Simulation summary

When Ca3SnTe4 [I-42m] is calculated with DFT-PBEsol, the C33 is 29.09 GPa, the C44 is 1.03 GPa, the Poisson's ratio (Voigt–Reuss–Hill average) is 0.474, the longitudinal sound velocity vl (polycrystalline) is 2.813 km/s, the vt (polycrystal) is 0.625 km/s and the ΘD (elastic) is 60.61 K. When Rh6ZnGaSn4 [P6/mmm] is calculated with DFT (r2SCAN), the C33 is 283.0 GPa, the C44 is 66.08 GPa, the Poisson's ratio (Voigt–Reuss–Hill average) is 0.312, the longitudinal sound velocity vl (polycrystalline) is 5.040 km/s, the vt (polycrystal) is 2.635 km/s and the ΘD (elastic) is 330.3 K. When Mo2ZrS3Te3 [P3m1] is calculated with rVV10, the C33 is 47.45 GPa, the C44 is 13.41 GPa and the Poisson's ratio (Voigt–Reuss–Hill average) is 0.264. When MgY2GeO6 [R-3] is calculated with DFT-PBEsol, the C33 is 240.6 GPa, the C44 is 51.74 GPa, the Poisson's ratio (Voigt–Reuss–Hill average) is 0.301, the longitudinal sound velocity vl (polycrystalline) is 6.272 km/s, the vt (polycrystal) is 3.347 km/s and the ΘD (elastic) is 501.6 K. When calcium platinum phosphide (CaPtP) [P6_3/mmc] is calculated with DFT (r2SCAN), the C33 is 115.6 GPa, the C44 is 34.73 GPa, the Poisson's ratio (Voigt–Reuss–Hill average) is 0.329, the longitudinal sound velocity vl (polycrystalline) is 4.570 km/s, the vt (polycrystal) is 2.308 km/s and the ΘD (elastic) is 283.8 K. When the La-Ru-Ga compound LaRu2Ga2 [I4/mmm] is calculated with hybrid DFT (HSE06), the C33 is 153.8 GPa, the C44 is 14.80 GPa, the Poisson's ratio (Voigt–Reuss–Hill average) is 0.362, the longitudinal sound velocity vl (polycrystalline) is 4.036 km/s, the vt (polycrystal) is 1.875 km/s and the ΘD (elastic) is 235.8 K. When SrRuRhAs2 [I-4m2] is calculated with DFT-PBEsol, the C33 is 88.99 GPa, the C44 is 24.84 GPa, the free-carrier plasma energy averaged over all directions is 3.565 eV, the intraband plasma energy for polarisation parallel to the basal plane is 3.682 eV, the c-axis Drude plasma frequency is 3.319 eV and the ρ × λ (directional average) is 19.45 10⁻¹⁶ Ω m². When titanium indium phosphide (Ti6In2P) [P-62m] is calculated with DFT-PBEsol, the C33 is 149.4 GPa, the C44 is 73.61 GPa, the Poisson's ratio (Voigt–Reuss–Hill average) is 0.300, the longitudinal sound velocity vl (polycrystalline) is 5.708 km/s, the vt (polycrystal) is 3.049 km/s and the ΘD (elastic) is 393.1 K. When HfW2S2Se4 [P3m1] is calculated with rVV10, the C33 is 50.38 GPa, the C44 is 15.35 GPa and the Poisson's ratio (Voigt–Reuss–Hill average) is 0.231. When ordered TaGe0.5Si1.5 [P4/nmm] is calculated with DFT-PBEsol, the C33 is 407.2 GPa, the C44 is 189.8 GPa, the Poisson's ratio (Voigt–Reuss–Hill average) is 0.183, the longitudinal sound velocity vl (polycrystalline) is 6.285 km/s, the vt (polycrystal) is 3.914 km/s and the ΘD (elastic) is 523.6 K. We ran DFT-PBEsol on CaMg6La [P-6m2] and found that its C33 is 72.47 GPa, its C44 is 12.43 GPa and its Poisson's ratio (Voigt–Reuss–Hill average) is 0.406. We ran DFT-PBEsol on ordered Ga0.5Al1.5BAs3 [P3m1] and found that its C33 is 191.3 GPa, its C44 is 41.00 GPa, its Poisson's ratio (Voigt–Reuss–Hill average) is 0.257, its Vickers hardness predicted by an empirical model is 7.286 GPa, its longitudinal sound velocity vl (polycrystalline) is 5.810 km/s and its vt (polycrystal) is 3.324 km/s. We ran DFT-PBEsol on SrCaS2O8 [P-3m1] and found that its C33 is 87.89 GPa, its C44 is 32.52 GPa, its Poisson's ratio (Voigt–Reuss–Hill average) is 0.325, its longitudinal sound velocity vl (polycrystalline) is 5.608 km/s, its vt (polycrystal) is 2.857 km/s and its ΘD (elastic) is 388.9 K. When Cu2PSe4 [I-42m] is calculated with DFT-PBEsol, the C33 is 61.49 GPa, the C44 is 22.75 GPa, the Poisson's ratio (Voigt–Reuss–Hill average) is 0.343, the longitudinal sound velocity vl (polycrystalline) is 3.324 km/s, the vt (polycrystal) is 1.624 km/s and the ΘD (elastic) is 195.1 K. When titanium zinc indium nitride (Ti4ZnInN2) [P-6m2] is calculated with hybrid DFT (HSE06), the C33 is 275.6 GPa, the C44 is 109.5 GPa, the Poisson's ratio (Voigt–Reuss–Hill average) is 0.216, the longitudinal sound velocity vl (polycrystalline) is 6.995 km/s, the vt (polycrystal) is 4.210 km/s and the ΘD (elastic) is 581.0 K. We ran hybrid DFT (HSE06) on the Ba-La-Ga compound BaLaGa4 [P6/mmm] and found that its C33 is 90.44 GPa, its C44 is 34.71 GPa, its Poisson's ratio (Voigt–Reuss–Hill average) is 0.187, its longitudinal sound velocity vl (polycrystalline) is 4.366 km/s, its vt (polycrystal) is 2.709 km/s and its ΘD (elastic) is 298.4 K.